DFT results

LDA run on chalcopyrite cadmium tin arsenide, point defect Sb_{Sn}, 1 in 8 finished: calculated energy separation between the highest filled and lowest empty states = 0.000 eV
GGA-PBEsol run on orthorhombic ScZr2PdCu2Al3 (Amm2), point defect Cd_{Pd}, 1 in 4 finished: density of electronic states g(E) within roughly 0.4 eV on either side of the Fermi level = 0.613 states/eV per atom